Simulation summary

Calculations on SrMgAu2Si [I-4m2] with DFT (r2SCAN) yield a N(EF) of 0.41 per eV per atom.

With r2SCAN shifted to the HSE06 gap, we obtain for LaAuO [P4/nmm] a n∞ of 3.75, a high-frequency dielectric constant of 14.1, a n at 589 nm of 4.39, a static electronic birefringence of 0.937, a birefringence at 589 nm of 0.024 and a direct optical absorption onset E_onset at 1 μm⁻¹ of 0.89 eV.

Calculations on Cs3K2AuSb2 [R-3m] with r2SCAN+rVV10 yield an enthalpy of formation of -0.64 eV per atom.

Calculations on K3Yb(SO4)3 [Cc] with r2SCAN shifted to the HSE06 gap yield a n(589 nm) at 5° from c of 1.51, a RI at 589 nm (along b) of 1.53 and a refractive index nearly perpendicular to (100) at a wavelength of 589 nm of 1.54.

With DFT (r2SCAN), we obtain for La2RuPt3Ga4 [P-4m2] an ε′(633 nm) of -3.0 and an imaginary part of the relative permittivity at 633 nm of 18.

With DFT (r2SCAN), we obtain for MgNiAl4 [Cmcm] a volume-normalized absorption cross section of a small nanosphere in water (400–700 nm) of 9.5 μm²/μm³ and a volume-normalized absorption cross section of a small nanosphere in water (700–1350 nm) of 3.1 μm²/μm³.

Calculations on Ba2MnPt3Sb4 [P-4m2] with r2SCAN+rVV10 yield a worst-axis resistivity scaling figure of merit ρ0 × λ of 66.7 ×10⁻¹⁶ Ω m² and a spin polarisation of the current of 32 %.

Calculations on AuSe4S2Br2 [P-1] with r2SCAN+rVV10 yield an electron m* at 14° relative to the c axis of 1.8 m_e, an effective mass mn* for electrons 25° away from [1−11] of 6.3 m_e and an effective mass mn* for electrons 21° away from [110] of 8.4 m_e.

Calculations on GdPtSi [I41md] with DFT (r2SCAN) yield a net magnetic moment μ of 0.00 μB per atom.

Calculations on NiCr2GeO6 [R3] with hybrid DFT (HSE06) yield a computed energy gap of 4.42 eV.

With DFT (r2SCAN), we obtain for HfTiAs2 [P-3m1] a N(EF) of 0.38 per eV per atom.

With r2SCAN+U, we obtain for Cs4LiPu3O12 [I4/m] an E_hull of 53 meV per atom and a density ρ of 7.11 g/cm^3.

With hybrid DFT (HSE06), we obtain for Cs3OBr [P63/mmc] a computed energy gap of 3.01 eV.

With r2SCAN+U, we obtain for KEu2Cl6 [P-31m] an average europium spin moment with its induced spin polarisation included of 6.48 μ_B.

Calculations on CuP15 [P-1] with r2SCAN+rVV10 yield a Cu-site Vzz of -2.08 ×10²¹ V/m², a quadrupole asymmetry parameter for copper of 0.18, a Cu NQCC (absolute value) of 11.1 MHz and a max. NQR freq. (Cu) of 5.56 MHz.

With hybrid DFT (HSE06), we obtain for Fr2NaAsBr6 [Fm-3m] a computed lowest direct bandgap of 3.43 eV, a bandgap calculated with spin–orbit coupling (SOC) of 3.14 eV and a computed direct band gap with SOC of 3.36 eV.

Calculations on LiTlI4 [I-4] with r2SCAN+rVV10 yield an E(VB) − E(VB−1) of 0.00 eV.

With DFT (r2SCAN), we obtain for Mg2Cu2Si [C2/c] a volume-normalized absorption cross section of a small nanosphere in water (400–700 nm) of 12 μm²/μm³ and a volume-normalized absorption cross section of a small nanosphere in water (700–1350 nm) of 4.2 μm²/μm³.

With r2SCAN+rVV10, we obtain for Rb2AuVSe4 [Fddd] a Se 4p PDOS per atom integrated over occupied states of 4.7 and a Se 4p-band center vs. VBM (occupied states) of -2.40 eV.

With DFT (r2SCAN), we obtain for SrCaMg2Ag4 [R-3m] a modulus of elasticity in shear of 17.5 GPa, a Young's modulus of elasticity of 45.3 GPa, a Poisson's ratio (μ) of 0.29, a density ρ of 5.11 g/cm^3, a bulk modulus of elasticity of 32.9 GPa and an A^U of 0.59.

With DFT (r2SCAN), we obtain for MnPd6In3 [P21/m] a net magnetic moment μ of 0.00 μB per atom.

With r2SCAN+rVV10, we obtain for Ag2AlAsSe4 [I-4] a Bader partial charge averaged over Ag sites of 0.34 e, a Bader partial charge averaged over Al sites of 2.21 e, a Bader partial charge averaged over As sites of 0.65 e and a Bader partial charge averaged over Se sites of -0.88 e.

Calculations on MgNbNi2Sn2 [R3m] with DFT (r2SCAN) yield a bare conduction-electron plasma energy Ep of 2.52 eV, a lowest unscreened intraband plasma energy over electric-field directions of 1.29 eV, a position of the lowest plasmon resonance of 15.42 eV, an opaque-surface solar absorptance α_sol of 51 %, a daylight transmittance of a 10 nm film of 21 % and a width of the hyperbolic frequency range of 0.00 eV.

Calculations on C11H10CrO3 [P21/m] with r2SCAN+rVV10 yield a nearest-neighbour bond length d(H–C) of 1.08 Å, a nearest-neighbour bond length d(C–O) of 1.16 Å, a dNN(C–C) of 1.41 Å and a nearest-neighbour bond length d(Cr–C) of 1.81 Å.